First-principles data

Formula & Space group & Method & Formation energy [eV atom⁻¹] & experiment \\
\hline
YInN2 & R-3m & r2SCAN & -0.95 & - \\
orthorhombic Pd2Mn & #62 & r2SCAN & -0.45 & - \\
orthorhombic TaTlS3 & #62 & r2SCAN+rVV10 & -0.96 & - \\
cubic Al5Lu3O12 & #230 & PBE0 & -3.41 & - \\
orthorhombic AlGaCs4Sb4 & #62 & r2SCAN & -0.58 & - \\
monoclinic Mo3V2O14 & #5 & r2SCAN+rVV10 & -2.16 & - \\
orthorhombic Fe2BiGdO6 & #31 & HSEsol & -2.12 & - \\
orthorhombic GaCl2F & #71 & r2SCAN+rVV10 & -1.88 & - \\
hexagonal V3Bi2Cs3O12 & #173 & r2SCAN & -2.21 & - \\
hexagonal Hf2Te3 & #194 & rev-vdW-DF2 & -0.68 & - \\
Pd4Ag3Cd & I4/mmm & PBEsol & -0.15 & - \\
orthorhombic B5CN4 & #71 & r2SCAN & -0.99 & - \\
beta′-AgMg & - & r2SCAN & -0.21 & formation enthalpy -37.6 kJ/mol (B2) \\
tetragonal Sn3MgSb3As & #99 & r2SCAN & -0.04 & - \\
AlZr6N8 & P3m1 & r2SCAN & -1.72 & - \\
AuAlO2 & P42/mmc & r2SCAN+rVV10 & -1.96 & - \\
HfZrAl6 & I4mm & PBEsol & -0.46 & - \\
pyrochlore Pt2Y2O7 & - & HSE06 & -2.10 & - \\
NaAg3Zn2Si2Se8 & P-4 & r2SCAN & -0.59 & - \\
hexagonal Fe2Mn3Ge3 & #193 & r2SCAN & -0.14 & - \\
orthorhombic CoLaCaN2 & #62 & r2SCAN & -1.04 & - \\
tetragonal Pb2RbCs3Si2 & #120 & HSE06 & -0.15 & - \\
orthorhombic Cu3Ge & - & r2SCAN & 0.01 & - \\
monoclinic W2SmCsO8 & #15 & r2SCAN+rVV10 & -2.80 & - \\
Cu2TiVMo2O12 & P1 & r2SCAN & -2.05 & - \\
orthorhombic PbCs2Ge & #73 & r2SCAN & -0.33 & - \\
Rb3ReO5 & P21/c & r2SCAN0 & -1.84 & - \\
rhombohedral Pd3BH & #167 & r2SCAN & -0.19 & - \\
tetragonal Sc5N4F & #87 & r2SCAN & -2.29 & - \\
tetragonal ScLiO2 & #141 & r2SCAN & -3.26 & - \\
rhombohedral NbTaK2O6 & #160 & HSE06 & -2.66 & - \\
Pt8Ir2Te3Se17 & Pm & r2SCAN & -0.42 & - \\